Simulation summary

NaLiH$_2$Se$_2$ [#34] / PBEsol / average nearest-neighbor distance around Na (CN = 4): 2.780 Å